Simulation summary

InRhTe2 [P-3m1] was studied in r²SCAN+rVV10, where its formation energy equals -0.34 eV per atom.

KAs₄O₆Br [P6/mmm] was studied in r²SCAN+rVV10, where its magnetic moment equals 0.00 μB per atom.